| formula | symmetry | system | functional | remark | result |
|---|---|---|---|---|---|
| Mo7CrN8 | Pmm2 | - | GGA-PBEsol | - | density of states within about 0.4 eV of the Fermi energy 0.468 states/eV per atom |
| Bi2Te2Se | - | two-dimensional (2D) nanosheet | MS2 | doubtful | CBM depth below vacuum 4.94 eV |
| tetragonal Sr2ZrHfO6 | P4/mmm | - | r²SCAN | doubtful | hole conductivity effective mass (directional harmonic mean) 1.261 m_e |
| orthorhombic LaAsTe | Pnma | (001) plane strained biaxially by +2.4% | PET-OMat-S (machine-learned potential) | - | strain energy 11.99 meV per atom; mean biaxial stress (tension positive) 2.627 GPa |